Computed values

Crystal	Symmetry	Case	Method	Remark	Result
CsYbI3(001) slab	Pnma	12.5 Å thick	BEEF-vdW	doubtful: it includes the strain energy of another functional's geometry	surface energy 0.22 J/m2
ZrTaN3(100) slab	Pnma	11.4 Å thick	r²SCAN+rVV10+SOC	-	conduction band minimum below the vacuum level 5.16 eV
VRuCoSi3	R3m	platinum-on-ruthenium substitution (Pt_{Ru}), on 1 of 4 sublattice sites	r²SCAN+SOC	-	substitution energy E_sub -0.75 eV
YbAu2Si2(100) slab	I4/mmm	4.3 Å thick	HSE03	doubtful	electronic density of states near the Fermi level (within about 0.2 eV) 0.510 states/eV per atom
ZrTiSe4	P2/m	Sc substituting for Ti, 1 in 4	r²SCAN+D3(BJ)	-	electronic density of states near the Fermi level (within about 0.4 eV) 0.200 states/eV per atom
KCuTe	-	(11-20) film, about 11 Å thick (on the ordered crystal's own axes)	TASK	-	ionization potential (IP) 3.68 eV
cinnabar-type HgO	-	thallium-on-mercury substitution (TlHg), on 1 of 12 sublattice sites	BEEF-vdW	doubtful: it includes the strain energy of another functional's geometry	substitution energy E_sub -0.57 eV
HfTiNi2Cu2Ga2	P-4m2	neutral copper vacancy defect (VCu), simulation box of 32 atoms	PBEsol	-	electronic density of states near the Fermi level (within about 0.4 eV) 0.492 states/eV per atom
Sn2SiSe4	Cm	-	TASK	-	electron band mass 0.54 m₀
BaPdSiGe2(100) slab	I4mm	4.5 Å thick	r²SCAN	-	electronic density of states near the Fermi level (within about 0.2 eV) 0.569 states/eV per atom
MgBeHg8S4Se6	C2	-	r²SCAN	-	V/N 26.4 Å3/atom
ordered MoSe0.5Te1.5	Pm	isolated sheet, 1 monolayer	LDA	-	electronic density of states near the Fermi level (within about 0.2 eV) 0.254 states/eV per atom
Hf3Nb2C3N2(001) slab	I4/mmm	11.3 Å thick	r²SCAN	-	mean nearest-neighbour (NN) spacing 2.221 angstrom; film thickness t from the outermost nuclear positions 9.262 angstrom; min. internuclear distance 2.154 angstrom
BiAlO3	-	(100)-oriented slab, ~8 Å thick, indexed on the ordered crystal's axes, outermost Bi replaced by Y	HSEsol	-	calculated smallest direct gap 3.938 eV
Y4Cu4O4SeS3	I4mm	-	PBEsol	-	E_f -2.08 eV per atom
V2WMoTe8	Pmm2	selenium-on-tellurium substitution (Se_{Te}) (next to 2 Mo and 1 V), on 1 of 16 sublattice sites	PBEsol+DMFT	-	maximum PM-phase persistent d-shell moment 0.733 μ_B; largest instantaneous d-shell magnetic moment 2.033 μ_B